First-principles data

HSE gives Si on B's site next to a vacancy of N in h-BN (P63/mmc) (at the measured lattice, charge -1, spin 1/2, about C2 symmetry, nucleus: B with 3 N at 1.42 to 1.44 Å, 2.68 Å from the atom with the most spin, mean of 2 alike) (remark: in a test radical the isotropic part was over 25% off the all-electron value) an isotropic ¹¹B hyperfine coupling a of 1.55 MHz and an axial ¹¹B hyperfine coupling b (A∥ = a + 2b) of 1.03 MHz.